Cu2GeTe3 in Cm, Ir substituting for Ge, 1 in 5 by DFT-HSE06 (remark: doubtful: it includes the strain energy of another functional's geometry) => ΔE_sub 1.0 eV
Pt7ZnSi2 in I4/mmm, no. 139, neutral interstitial Si (Si_{i}), 30-atom host supercell, chemical potentials taken from the elemental phases by MACE-MPA-0 (machine-learned potential) => formation energy 0.5 eV
(10-10) ScIrSn surface in P-62m, no. 189, 13.0 Å slab by r2SCAN+D3(BJ) => density of states N(E) averaged over approximately EF ± 0.2 eV 0.555 states/eV per atom
Co2Ni7 in P-31m, no. 162 by DFT-r2SCAN => density of states N(E) averaged over approximately EF ± 0.2 eV 0.994 states/eV per atom, spin polarisation of the electronic states near the Fermi level -70.64 %, largest single-site spin moment (m_max) 1.965 μB
(110) Zr2MnRh surface in P4/mmm, no. 123, 4.5 Å slab by MACE-MPA-0 (machine-learned potential) => surface formation energy 1.6 J/m^2
Ir2NiGe4, film, in (001) orientation,, film thickness ~11 Å, plane indexed on the ordered lattice, Co replacing the outermost Ir atoms by optB88-vdW => density of states N(E) averaged over approximately EF ± 0.2 eV 0.625 states/eV per atom
LaScNiS3 in P2_1/m, no. 11, Cl atom occupying a S lattice site (Cl_{S}) (4-fold site), site fraction 1/12 by r2SCAN+rVV10 => calculated gap between the highest occupied and lowest unoccupied levels 0.000 eV
Bi3AsS6 in Cmc2_1, no. 36, Sb atom occupying a Bi lattice site (Sb_{Bi}) (site 1 of 2), 16.7% Sb-doped by TASK (remark: doubtful: the cells may differ in a second way, such as a distortion that only some of them made, so their differences needn't come from the stated change) => calculated largest energy gap near the Fermi level 2.138 eV, calculated gap between the highest occupied and lowest unoccupied levels 2.138 eV
(001) MnAl2Ge surface in Cmcm, no. 63, 7.9 Å slab by DFT-HSE06 (remark: doubtful: it includes the strain energy of another functional's geometry) => surface formation energy 1.4 J/m^2
perovskite KVF3 in Pm-3m, no. 221, neutral vacancy on the vanadium sublattice (v_{V}), calculated in a cell of 40 atoms by DFT-r2SCAN (remark: not the ground state) => total spin magnetic moment of the cell 19 μB, largest single-site spin moment (m_max) 2.307 μB
SnPt3Se8 in P-3m1, neutral Pt-on-Se antisite (site 1 of 4), 36-atom cell, from the pure elements by r2SCAN+D3(BJ)-ATM+SOC (remark: doubtful: it includes the strain energy of another functional's geometry) => formation energy 1.2 eV
(101) PtAu4 surface in I4/m, no. 87, 10.3 Å slab by PET-MAD-S 1.6 (machine-learned potential) => surface formation energy 1.3 J/m^2
AuCuSeS3 in P21/m, (001) surface, 22.9 Å film by MS0 (remark: doubtful: it includes the strain energy of another functional's geometry) => surface formation energy 0.2 J/m^2
(100) YTi2Co2 surface in I4/mmm, no. 139, 4.1 Å slab by BEEF-vdW => density of states N(E) averaged over approximately EF ± 0.2 eV 1.057 states/eV per atom
MgW4Ir5 in P4/mmm, no. 123 by PET-OMAD-S (machine-learned potential) (remark: without LO-TO splitting) => ω_max(Γ) 292 cm-1
Ta3Cu2 in I4/mmm, neutral Cu vacancy, 25-atom cell by DFT-r2SCAN => average outward displacement of the defect's nearest neighbors -0.021 Å, greatest distance moved by any host atom 0.073 Å
Au2CuSn4 in C2/m, no. 12 by PET-MAD-S 1.6 (machine-learned potential) => average volume per atom 23 Å³/atom
Ag3AsS4 in Pmn2_1, no. 31, Cd atom occupying an Ag lattice site (Cd_{Ag}) (site 2 of 2), site fraction 1/12 by HLE17 => calculated largest energy gap near the Fermi level 1.270 eV, calculated gap between the highest occupied and lowest unoccupied levels 0.000 eV
hexagonal NbB2 by PBEsol+DMFT => highest long-lived on-site d-electron moment in the paramagnetic (PM) phase 0.079 μB, max. instantaneous d moment 1.678 μB
K2NaInI4 in P2/m, no. 10, Br atom occupying an I lattice site (Br_{I}) (next to 1 In, 3 K and 2 Na), 12.5% Br-doped by DFT-HSE06 => calculated largest energy gap near the Fermi level 3.486 eV, calculated gap between the highest occupied and lowest unoccupied levels 3.486 eV
CrAu6In in P4/mmm, no. 123, neutral Au-on-In antisite defect (Au_{In}), calculated in a cell of 32 atoms by DFT-r2SCAN (remark: not the ground state) => average outward displacement of the defect's nearest neighbors -0.010 Å, greatest distance moved by any host atom 0.013 Å
(110) Zr2TiAu surface in P4/mmm, no. 123, 6.6 Å slab by DFT-r2SCAN => average distance from each atom to its closest neighbor 2.905 Å, geometric slab thickness excluding atomic radii 4.502 Å, shortest interatomic distance 2.815 Å
Mg2Zr2Zn in I4/mmm by DFT-r2SCAN => lattice constant a 3.152 Å, unit-cell parameter c 20.73 Å, density ρ 4.781 g/cm^3, average distance from each atom to its closest neighbor 2.985 Å, average bond length from Zn to its 12 closest atoms 2.980 Å
RbYIn2Cl6 in R3, no. 146, S atom occupying a Cl lattice site (S_{Cl}) (site 2 of 2), site fraction 1/24 by DFT-PBEsol => calculated largest energy gap near the Fermi level 1.974 eV, calculated gap between the highest occupied and lowest unoccupied levels 0.157 eV
Mn3Fe2Pd2Ni3 in P4mm, no. 99, Zn atom occupying a Mn lattice site (Zn_{Mn}) (site 2 of 3), 8.33% Zn-doped by DFT-r2SCAN => density of states N(E) averaged over approximately EF ± 0.4 eV 0.502 states/eV per atom, spin polarisation of the electronic states near the Fermi level -47.92 %, total spin magnetic moment of the cell 77.39 μB, largest single-site spin moment (m_max) 3.833 μB
BaPd8P2 in C2/m, no. 12, neutral vacancy on the P sublattice (V_{P}), calculated in a cell of 33 atoms by EV93 => density of states N(E) averaged over approximately EF ± 0.4 eV 0.523 states/eV per atom
La4PtSeS2 in P2/m, no. 10, P atom occupying a S lattice site (P_{S}) (site 1 of 2), site fraction 1/8 by PET-MAD-S 1.6 (machine-learned potential) => ΔE_sub 1.0 eV
(110) TiRuIrAl surface in F-43m, no. 216, 12.8 Å slab by MACE-MPA-0 (machine-learned potential) => surface formation energy 2.4 J/m^2
(110) Ti4RuCoCu2 surface in P4mm, no. 99, 8.6 Å slab by DFT-PBEsol => calculated E_gap 0.0 eV
Ir3Ga2Al in P4/mmm, Sn substituting for Ga, 1 in 8 by DFT-PBEsol => ΔE_sub 1.2 eV
(100) MgCu5 surface in C2/m, no. 12, 15.5 Å slab by DFT-PBEsol => density of states N(E) averaged over approximately EF ± 0.2 eV 0.301 states/eV per atom
Sr2MnCu3Ge4 in C222, no. 21, Ta atom occupying a Sr lattice site (Ta_{Sr}), site fraction 1/6 by DFT-PBEsol => density of states N(E) averaged over approximately EF ± 0.4 eV 0.423 states/eV per atom, spin polarisation of the electronic states near the Fermi level 4.54 %, largest single-site spin moment (m_max) 3.280 μB